amorphous Si44N62H26 (a model of SiN:H at 20 at.% H concentration), one N2 molecule, at one cell's bottleneck, in a ring of 10 Si and 10 N atoms, centred 1.68 Å from the nearest atom of the undisturbed glass, closest contact N to H 2.06 Å | r2SCAN+rVV10 (remark: not checked against measurements; the glass is a bond-switching model; for the intact gas, which may also react with the glass) | E_a for permeation (highest transition state on the easiest route through the glass vs. the free gas) 1.18 eV | migration barrier from the lowest-energy site to the highest saddle point on the most favorable path through the glass 1.57 eV | zero-point energy correction to the permeation barrier 0.05 eV
TiN(001)/monoclinic HfO2(010)/TiN(001) capacitor with excess oxygen (3.7 atoms/nm²), N on O's site (2.1 Å into the monoclinic HfO2(010) from the electrode's outer plane; nearest its centre are N at 0.0 Å, Ti at 1.8 Å and Hf at 2.2 Å) in a stack | PBEsol on r2SCAN geometries (remark: atoms' shifts narrowly missed their lab check; one small model of the interface) | defect-induced O 1s BE shift in the initial-state approximation (one atom, 2.8 Å from the defect center) 0.01 eV | defect-induced O 1s core-level binding energy shift (initial-state approximation, single atom at 2.9 Å from the defect centre, lower-valued of 2 groups there) -0.08 eV | defect-induced initial-state O 1s binding-energy shift for one atom 2.9 Å from the defect center (higher-valued of 2 site types at that distance) 0.03 eV | defect-induced N 1s BE shift in the initial-state approximation (one atom, 2.9 Å from the defect center) -0.04 eV | defect-induced N 1s BE shift in the initial-state approximation (one atom, 3.0 Å from the defect center) -0.03 eV | defect-induced O 1s BE shift in the initial-state approximation (one atom, 3.0 Å from the defect center) -0.04 eV
VSi2 (space group P6222), free-standing 0.95 nm diameter [0001] nanowire, 36 atoms per repeat, as V12Si24, 300 K, current along the wire | r2SCAN (remark: not checked against measurements; magnetic here, unlike the bulk, perhaps spuriously) | conductance in the ballistic limit 1.20 G₀ | ballistic conductance per unit cross-sectional area 0.130 ×10¹⁵ S/m² | ballistic conductance per area normalized to the bulk value 0.323 | conductivity ratio σ/σ_bulk assuming equal, constant relaxation times 0.153 | relative contribution of the majority spin channel to the total ballistic conductance 50 %
phosphorus-doped SnO2 (P42/mnm) with [P_Sn] = 5.7×10²⁰ cm⁻³ (2.08% of that sublattice), periodic array of neutral dopants, at the undoped r2SCAN lattice, site symmetry mmm | r2SCAN (remark: not checked against measurements) | mean bond distance between the phosphorus atom and its first neighbours 1.781 Å | distance from P to its closest neighboring atom 1.765 Å | largest distance from P to a nearest neighbor 1.813 Å | off-site displacement of the phosphorus atom 0.00 Å | average nearest-neighbor distance of the replaced atom in the undoped crystal 2.064 Å
sphalerite ZnSe, point defect Pb_Zn, total magnetization (μB): 0 for q = +2, 1 for q = +1 | HSE06 (remark: such energies were too low in their lab check) | E_em for electron capture at q = +2 (vertical, if radiative) 1.56 eV | vertical photoionization energy for electron emission from charge state +1 2.35 eV | vertical emission energy for recombination of a valence band hole with the defect in charge state +1 0.07 eV | E_opt (vertical), hole photoionization to the valence band from charge +2 0.86 eV
an In vacancy near the interface of pseudomorphic In0.5Ga0.5As on InP(001), 8.1 Å into the In0.5Ga0.5As from interface 1, at a site bonded to 4 As | HSE06 (remark: one site in one model; the defect moves or rebonds away from this site) | total spin magnetisation in charge state 0 1 μ_B | nearest As–As spacing across the vacancy for q = 0 2.48 Å | maximum Hirshfeld spin moment on a single atom (Ga), charge state 0 0.20 μ_B
hydroxylated monoclinic HfO2(-111) surface (2.3 terminal OH/nm², 2.3 bridging OH/nm²), surface Hf atom (bonded to 6 O, and to Cl of the adsorbate; 1.6 Å below the adsorbate-free surface's top heavy atom) beside intact adsorbed HfCp2Cl2, surface concentration Γ = 0.76 nm⁻² | HSE06 ΔSCF on r2SCAN+rVV10 geometries (remark: its lab check passed, but had no case like this; its calibration, in a metal, may not carry over; less sure for a transition metal in a compound) | E_B(Hf 4f7/2) (adsorbate-free surface E_vac = 0, calibrated to one experimental line) 21.47 eV
SiMe3(NHSiMe3) adsorbed on chlorinated rutile TiO2(110), with 2.6 terminal Cl and 2.6 bridging Cl per nm², associative (non-dissociative) adsorption at 0.87 nm⁻² | RPBE-D3//r2SCAN+rVV10 (remark: not checked against measurements; depends on the slab's thickness) | E_ads (negative for stable adsorption) -0.92 eV
Ge on Ru's site in amorphous Ru50Ti50, mean over sites | PBEsol on r2SCAN geometries (remark: not checked against measurements; a learned potential made the glass; sites were chosen for an easy hop of the host's atom) | vacancy binding energy, E_b, with a neighbouring Ru vacancy (positive if attractive) 0.04 eV | vacancy exchange barrier with a neighboring Ru vacancy 0.47 eV
atomic S on the N-terminated ε-TaN(10-11) surface, 1.2 S atoms/nm², most stable site | rev-vdW-DF2 | vibrational wavenumber of S in the frozen host (lowest of its three modes) 133 1/cm | intermediate frequency among the three frozen-host vibrational modes of the sulfur atom 186 1/cm | highest of the three S normal-mode frequencies in a rigid host 334 1/cm
thermally activated ALD of MoSi2 on the silicon-terminated (10-11) plane of its hexagonal form, dosing MoCl5 and then SiH2I2, doses: 10 Pa for 2 s then 100 Pa for 10 s, with 5 s purges | a mean-field microkinetic model on r2SCAN+rVV10//rev-vdW-DF2 (worse than guessing on published processes) (remark: this model missed its lab check; some by-products' volatility is assumed; saturation is unsure, as dense layers rebuild the surface; etching; that may be false, as this functional puts deposition too far uphill) | net Mo deposition per ALD cycle at 300 °C -1.0 atoms/nm² | net Si deposition per ALD cycle at 300 °C -2.0 atoms/nm²
Cl substituting for Ni at the coincidence interface of NiAl(110) with O-terminated α-quartz SiO2(0001), substituting for Ni on the interface plane, one solute atom per 1.74 nm², matched at 15:8 surface cells, rotated by 30°, SiO2 strained by 2.9% and 0.8% | r2SCAN (remark: not checked against measurements; an idealized interface, with no sites tried inside the SiO2; the partner has distorted; the solute relaxes over 1 Å off that site) | segregation energy relative to a substitutional site in bulk NiAl (negative = favorable segregation) -5.09 eV